reaction Hf(CH3O)(MeCp)2* → Hf(MeCp)2* + CH3O* on Hf/N-terminated HfN(100)
functional: optB88-vdW//rev-vdW-DF2
remark: this method puts whole depositions too far uphill
reaction energy E_rxn, non-interacting separate adsorbates: 0.33 eV

clean C54-TiSi2(001), surface Ti atom (bonded to 8 Si, and to C of the adsorbate; 0.1 Å below the adsorbate-free surface's top heavy atom; one of 2 alike) beside reacted CF2 (split into CF (on Si and Ti) and F (on Ti)), adsorbed at a surface density of 0.64 × 10¹⁴ per cm²
functional: RPBE ΔSCF on r²SCAN+rVV10 geometries
remark: its lab check passed, but had no case like this; the thin slab distorts; the surface is metastable, as it has a lower form; its calibration, in a metal, may not carry over; other products may be lower
Ti 2p3/2 binding energy (referenced to the Fermi level, calibrated to one measured line): 453.79 eV

Si4O5N2 in non-crystalline form, reaction Si-N + HCl → Si-Cl + H-N of one molecule with one Si-N bond, single representative site, d(Si–N) = 1.73 Å, attacked Si coordination: 2 O + 2 N, leaving N coordination: 3 Si, ∠Si–N–Si = 123° and 125° to the breaking bond
functional: PBE0-D3(BJ) on r²SCAN+rVV10 geometries
remark: a learned potential made the glass
calculated Γ-point band gap of the cell before the molecule is introduced: 6.07 eV
calculated Γ-point electronic gap of the cell in the initial state (molecule in place, not yet reacted): 6.18 eV

first intermediate in the aqueous cleavage of the Si-N bond of Si(NHSiH3)2(NH2)-NH2 (a cluster model of silicon nitride) by two HF, 3 further explicit waters, etchant at 1 mol/L, its parts already together, associative path; at this point: adduct
functional: B3LYP-D4/C-PCM
Si-N bond distance (bond to the leaving group): 2.009 angstrom
Si–F distance to the incoming group: 1.730 angstrom
angle θ between the newly formed bond and the bond to the leaving group (LG): 178 deg